DFT results

## MoO2Cl2(a) + AlH2(a) → AlH2Cl(a) + MoO2Cl(a) on a Mo(110) surface
rev-vdW-DF2 results
remark: this method missed its lab check; close to its periodic image, so may depend on the cell's size; only an estimate, as no saddle converged
E_a relative to separately adsorbed reactants: 0.54 eV

## reaction Ru(dmpd)* + O* → Ru(CH3C(CH)CHC(CH2)CH3)* + OH* on Ru(0001), dmpd: 2,4-dimethylpentadienyl
r2SCAN+rVV10//rev-vdW-DF2 results
remark: the same calculation in rev-vdW-DF2 missed its lab check
E_a relative to separately adsorbed reactants: 2.08 eV

## the reaction Ir(acac)2* + O* → Ir(acac)* + CH3C(O)2CHC(CH3)O* on Ir(211), acac: acetylacetonate
r2SCAN+rVV10//rev-vdW-DF2 results
remark: the same calculation in rev-vdW-DF2 missed its lab check; the barrier may be far too high, as the path may not begin at the reactant's lowest pose
E_a relative to separately adsorbed reactants: 2.34 eV

## reaction Rh(EtCp)(chd)* + O* → Rh(cyclo[C(CHCH3)CHCHCHCH])(chd)* + OH* on Rh(111), chd: 1,3-cyclohexadiene
optB88-vdW//rev-vdW-DF2 results
remark: the same calculation in rev-vdW-DF2 missed its lab check
E_a relative to separately adsorbed reactants: 1.09 eV